Computed values

monoclinic HfO2 (P21/c), Te on O's site, charge +1, spin 1/2, on the O site with 3 Hf at a mean 2.08 Å, about C1 symmetry, nucleus: O with 4 Hf at 2.17 to 2.26 Å, 2.85 Å from the atom with the most spin | r2SCAN on HSE06 geometries (remark: this charge is never the stable one) | ¹⁷O NQCC -0.63 MHz | net spin within the atom's Voronoi cell 0.062 electrons
alpha-Al2O3 (R-3c), Ru on Al's site, charge +1, spin 1, about C1 symmetry, nucleus: O with 3 Al at 1.86 to 2.02 Å and 1 Ru at 1.95 Å, 1.95 Å from the atom with the most spin | r2SCAN on HSE06 geometries (remark: the sign means little, as η is near 1) | ¹⁷O NQCC 3.63 MHz
monoclinic ZrO2 (P21/c), C on O's site next to Y on Zr's site, charge +2, spin 1/2, on the O site with 3 Zr at a mean 2.09 Å, about C1 symmetry, nucleus: O with 1 C at 1.40 Å and 3 Zr at 2.24 to 2.57 Å, 1.4 Å from the atom with the most spin | r2SCAN on HSE06 geometries | ¹⁷O NQCC -7.52 MHz | net spin within the atom's Voronoi cell 0.084 electrons